r2SCAN+rVV10 run on polar orthorhombic (Pca21) ZrO2 with Ge on 6.25% of the cation sites, (001) thin film under -2% biaxial strain, one quasirandom Zr30Ge2O64 supercell (remark: not checked against measurements) finished: mean static permittivity (at fixed strain) = 24.5, static permittivity normal to the film (at fixed strain) = 29.4, mean optical permittivity = 5.01, static permittivity along the long axis a (at fixed strain) = 19.4, static permittivity along b (at fixed strain) = 24.7, static permittivity along the polar axis c (at fixed strain) = 29.4
DFT-PBEsol run on tetragonal (P42/nmc) HfO2 with Ca on 3.12% of the cation sites and compensating vacancies on 1.56% of the O sites, clamped to the polar phase's (111) plane at 0% biaxial strain, in its own lowest orientation, one quasi-random Hf31CaO63 cell (remark: the same calculation in r2SCAN+rVV10 missed its lab check; the tetragonal cell is distorted, and is tetragonal only on average; linear only in small fields) finished: mean static permittivity (at fixed strain) = 39.6, static permittivity normal to the film (at fixed strain, with its fourfold axis at about 55° to the film's normal) = 36.3, lowest principal static permittivity (at fixed strain) = 22.3, middle principal static permittivity (at fixed strain) = 41.9, highest principal static permittivity (at fixed strain) = 54.5
DFT (LDA) run on tetragonal P42/nmc HfO2 with Ce substituting 37.5% of the cations, fully relaxed Hf20Ce12O64 supercell, one special quasi-random structure (remark: the same calculation in r2SCAN+rVV10 missed its lab check; the tetragonal cell is distorted, and is tetragonal only on average) finished: mean static permittivity (at fixed strain) = 33.7, lowest principal static permittivity (at fixed strain) = 26.0, middle principal static permittivity (at fixed strain) = 36.8, highest principal static permittivity (at fixed strain) = 38.2
DFT (LDA) run on Y-doped m-HfO2 (P21/c), 6.25 cat% Y, with 1.56% compensating O vacancies, epitaxially strained to the (001) plane of the polar phase at -1% biaxial strain, in its own lowest-energy orientation, single Hf30Y2O63 SQS (remark: not checked against measurements) finished: mean static permittivity (at fixed strain) = 16.8, static permittivity normal to the film (at fixed strain, with its long axis along the film's normal and its twofold axis in the film's plane) = 14.4, mean optical permittivity = 4.94, lowest principal static permittivity (at fixed strain) = 14.1, middle principal static permittivity (at fixed strain) = 17.7, highest principal static permittivity (at fixed strain) = 18.6
DFT-PBEsol run on tetragonal Hf0.5Zr0.5O2 (P42/nmc) with cation sites 12.5% occupied by P and 3.12% vacant as charge compensation, fully relaxed Zr14Hf13P4O64 supercell, one special quasi-random structure (remark: the same calculation in r2SCAN+rVV10 missed its lab check; the tetragonal cell is distorted, and is tetragonal only on average) finished: mean static permittivity (at fixed strain) = 28.6, lowest principal static permittivity (at fixed strain) = 21.3, middle principal static permittivity (at fixed strain) = 29.6, highest principal static permittivity (at fixed strain) = 35.0
r2SCAN+rVV10 run on Hf0.5Zr0.5O2 (polar orthorhombic Pca2₁) doped with La on 6.25% of the cation sublattice and charge-balanced by vacancies on 1.56% of O sites, (001) thin film under +1% biaxial strain, one quasirandom Hf15Zr15La2O63 supercell (remark: not checked against measurements) finished: mean static permittivity (at fixed strain) = 24.9, static permittivity normal to the film (at fixed strain) = 26.3, mean optical permittivity = 4.85, static permittivity along the long axis a (at fixed strain) = 21.8, static permittivity along b (at fixed strain) = 26.6, static permittivity along the polar axis c (at fixed strain) = 26.3
DFT-PBEsol run on Ruddlesden-Popper phase Sr3Ti2O7 with 2 Ba substituted for Sr in a cell of 2 formula units, lowest arrangement found, stress-free, space group I4/mmm, the ideal Ruddlesden-Popper cell's axes a ≤ b, single domain at 0 K and fixed strain (remark: the same calculation in r2SCAN+rVV10 missed its lab check; functionals disagree over twofold along one direction) finished: mean static permittivity = 267, static permittivity along a = 385, static permittivity along b = 385, static permittivity along c = 32.0
DFT (LDA) run on Al-doped, O-deficient anatase TiO2 (2 Al_Ti + 1 V_O in 16 f.u.), most stable configuration found, cell and ions fully relaxed, P2/m symmetry, ideal anatase axes (a ≤ b), single-domain response at fixed strain, T = 0 K (remark: the same calculation in r2SCAN+rVV10 missed its lab check; its symmetry isn't settled) finished: mean static permittivity = 33.9, static permittivity along a = 33.7, static permittivity along b = 45.9, static permittivity along c = 22.1
DFT-r2SCAN run on HfO2 (polar orthorhombic Pca2₁) doped with Gd on 12.5% of the cation sublattice and charge-balanced by vacancies on 3.12% of O sites, (111) thin film under -2% biaxial strain, one quasirandom Hf28Gd4O62 supercell (remark: not checked against measurements) finished: mean static permittivity (at fixed strain) = 21.4, static permittivity normal to the film (at fixed strain) = 22.7, mean optical permittivity = 4.61, static permittivity along the long axis a (at fixed strain) = 19.2, static permittivity along b (at fixed strain) = 22.3, static permittivity along the polar axis c (at fixed strain) = 22.8
DFT-PBEsol run on polar orthorhombic (Pca21) ZrO2 with Sc on 3.12% of the cation sites and Nb on 3.12% of the cation sites, fully relaxed Zr30ScNbO64 supercell, one special quasi-random structure finished: mean static permittivity (at fixed strain) = 26.8, static permittivity along the long axis a (at fixed strain) = 23.1, static permittivity along b (at fixed strain) = 29.4, static permittivity along the polar axis c (at fixed strain) = 28.0
DFT-HSE06 run on monoclinic HfO2 in P21/c symmetry with an Zr fraction of 75% on the cation sites, dopants occupying neighbouring cation planes in turn, the planes normal to c of the polar phase, fully relaxed Zr24Hf8O64 supercell finished: mean static permittivity (at fixed strain) = 18.6, lowest principal static permittivity (at fixed strain) = 15.7, middle principal static permittivity (at fixed strain) = 19.2, highest principal static permittivity (at fixed strain) = 21.0
DFT-HSE06 run on t-ZrO2 (space group P42/nmc) co-doped with 12.5% La and 6.25% Ti on cation sites plus 3.12% compensating V_O per O site, fully relaxed Zr26La4Ti2O62 supercell, one special quasi-random structure (remark: the same calculation in r2SCAN+rVV10 missed its lab check; the tetragonal cell is distorted, and is tetragonal only on average) finished: mean static permittivity (at fixed strain) = 35.4, lowest principal static permittivity (at fixed strain) = 28.9, middle principal static permittivity (at fixed strain) = 36.8, highest principal static permittivity (at fixed strain) = 40.3